According to DFT (PBEsol), GaMgYZn (space group F-43m, #216) has a theoretical VBM–CBM gap of 0.00 eV.

According to DFT (PBEsol), Mg2SiO4 (magnesium orthosilicate) (space group Cmc21, #36) (at 20 GPa) has a static dielectric constant of 11.4. Measurements on Mg2SiO4 (forsterite, Pnma) at ambient pressure find a static permittivity of 6.3 (at 1 MHz).

At the DFT (PBEsol) level, Ga2SeTe2 (space group Imm2, #44) shows an E_form of -0.36 eV atom⁻¹.

According to HSE06 hybrid DFT, Ge2LaTa2 (space group I4/mmm, #139) (remark: doubtful: it includes the strain energy of another functional's geometry) has an E_form of -0.64 eV atom⁻¹.

According to DFT (PBEsol), Ag4Br5Na (space group I4/mmm, #139) (-0.8% biaxial strain in the (001) plane) has a theoretical direct band gap of 2.211 eV.

According to PET-OMat-S (machine-learned potential), AuMnNbTi (space group P4mm, #99) has a min. optical phonon freq. at Γ (imag. as negative) of 104.9 cm⁻¹.

At the HSEsol level, Al2AsGa3Sb4 (space group Imm2, #44) (+1.5% uniaxial strain along [010], other dimensions held) shows a theoretical VBM–CBM gap of 0.81 eV.

According to B1WC, AlGaN2 (space group R3m) has a theoretical VBM–CBM gap of 3.80 eV.

At the r2SCAN meta-GGA level, antiperovskite OSnSr3 (space group Pm-3m, #221) (-2.4% biaxial strain in the (001) plane) shows a min. optical phonon freq. at Γ (imag. as negative) of 82.96 cm⁻¹.

According to HSE12s, NY3Zn (space group Pmmm, #47) has a min. optical phonon freq. at Γ (imag. as negative) of 69.49 cm⁻¹.

According to PBEsol+D3(BJ), Cl3Li6N (space group P-3m1, #164) has an E_form of -1.39 eV atom⁻¹.

At the WC level, CaS2Sr (space group P4/mmm, #123) shows a cell volume per atom of 24.7 Å^3/atom.